DFT results

| Formula | System | Theory | Remark | Bond length Ru-O [Å] | Shortest bond length Ru-Ru [Å] | Longest bond length Ru-Ru [Å] | Bond length Ru-O (to the adsorbate) [Å] |
|---|---|---|---|---|---|---|---|
| Ru(0001)-p(2×2)-O (θ = 1/4, hcp sites) | surface Ru atom (bonded to O and 9 Ru, and to O of the adsorbate; 1.1 Å below the adsorbate-free surface's top heavy atom; one of 2 alike) beside reacted N2O (split into N2 (on Ru) and O (on Ru)), coverage = 0.99/nm2 | r2SCAN+rVV10 | other products may be lower | 2.03 | 2.60 | 2.84 | 2.01 |